First-principles data

When Hf-site Sc complexed with Hf-site Mg (Sc_Hf–Mg_Hf) in HfO₂ (hafnium oxide) (Pca2₁) (charge 0, spin 1/2, about C1 symmetry) is calculated with DD-PBE0 on HSE06 geometries (remark: a lower, rearranged state exists; the electron may be partly the host's own), the total net spin on hafnium atoms is -0.03 electrons, the total net spin on magnesium atoms is 0.00 electrons, the total net spin on oxygen atoms is 1.03 electrons and the total net spin on scandium atoms is 0.00 electrons.